First-principles data

compound; theory; remark; common logarithm of an upper bound on the high-pressure-limit rate constant in s⁻¹ at 200 °C; common logarithm of an upper bound on the high-pressure-limit rate constant in s⁻¹ at 300 °C; common logarithm of an upper bound on the high-pressure-limit rate constant in s⁻¹ at 400 °C
gas-phase reaction Te(CF3)2 → Te(CF3) + CF3; a collision-limit estimate on CCSD(T)//PBE0-D3(BJ); "not checked against measurements; spin-orbit coupling is treated only roughly"; -4.0; 0.0; 2.9
gas-phase reaction LuBr3 → LuBr2 + Br; a collision-limit estimate on ωB97M(2)//PBE0-D3(BJ); not checked against measurements; -30.6; -22.3; -16.4